| formula | symmetry | case | theory | result |
|---|---|---|---|---|
| ScAgSn | P-62m, hexagonal | Pb_Ag defect, dopant: Pb, 11.1% | r2SCAN | lattice parameter a 7.222 angstrom; c 4.387 angstrom; average bond length at the dopant site (12 nearest neighbors) 3.232 angstrom; volume change per atom 2.479 % |
| BiSbSe3 | R3m, rhombohedral | - | PBE+D3(BJ) | lattice parameter a 4.081 angstrom; c 28.20 angstrom; theoretical density 6.953 g/cm^3; average nearest-neighbor distance 2.862 angstrom; mean layer spacing 9.398 angstrom |